We ran PET-OMat-S (machine-learned potential) on Pb2Si2Ge3C in Fmm2 (remark: doubtful: the cell and its end members may not have kept one structure) and found that its mixing enthalpy with respect to P-4m2 PbSiGe2 and P-4m2 PbSiC2 is 57.89 meV per atom.